Simulation summary

- monoclinic O6PbPdSe2 in C2/c, in the unit cell of BaPdSe2O6: DFT-HSE06 calculated energy gap 3.08 eV
- GaAl6NAs6 in Cm: DFT-PBEsol calculated energy gap 0.23 eV